Computed values

compound; symmetry; functional; modulus of rigidity [GPa]; Young's modulus E [GPa]; experiment
G-type cerium disilicate; -; r2SCAN meta-GGA; 35; 92; -
Ti3Tc; Immm; r2SCAN meta-GGA; 72; 187; -
InNb₃N₄; Pm-3m, #221; DFT (PBEsol); 45; 129; -
YCu₆O₈Cl; Fm-3m, #225; r2SCAN meta-GGA; 55; 147; -
PbIn₃O₆; R-3, #148; r2SCAN meta-GGA; 51; 136; -
zircon-type lutetium orthovanadate; -; r2SCAN meta-GGA; 58; 155; -
orthorhombic perovskite yttrium indium oxide; -; r2SCAN meta-GGA; 63; 169; -
RbBaBr₃; R3c, #161; r2SCAN+rVV10; 4; 10; -
RbBaMn₄As₄; P4/mmm, #123; r2SCAN meta-GGA; 22; 55; -
V₂NH; R-3m, #166; DFT (PBEsol); 150; 380; -
La3Te2S; P-3m1; DFT (PBEsol); 30; 79; -
BaRuO4; I41/a; r2SCAN meta-GGA; 21; 56; -
Ba₂PrV₃O₁₁; P2₁/c, #14; r2SCAN+U; 26; 68; -
Hf₂MoPd; P4/mmm, #123; r2SCAN meta-GGA; 61; 163; -
Y₃NbO₇; C222₁, #20; r2SCAN meta-GGA; 83; 209; Y3NbO7 (Fm-3m): Young's modulus 236 GPa
HfFeAl5; P4/mmm; r2SCAN meta-GGA; 82; 197; -